{"formula": "elementary step HI_ad → H_ad + I_ad on the Ru(0001) surface in the presence of 2.9 coadsorbed PF3 per nm²", "case": "1.02 nm² cell", "xc": "harmonic transition-state theory on optB88-vdW//rev-vdW-DF2", "remark": "the same calculation in rev-vdW-DF2 missed its lab check on clean surfaces' barriers; any barrier to entering the layer is left out; the saddle is mainly another motion than the bond's breaking", "log10 of the reactive uptake coefficient at 300 °C, excluding site blocking by the layer": 0.0}
{"formula": "the reaction MoO2Cl2* → MoOCl2* + O* on Mo(110) precovered with 7.1 CO per nm²", "case": "1.12 nm² cell", "xc": "harmonic transition-state theory on rev-vdW-DF2", "remark": "this method missed its lab check on clean surfaces' barriers; may be too fast, as any rise to the separated fragments isn't counted", "log10 of the reactive uptake coefficient at 300 °C, excluding site blocking by the layer": 0.0}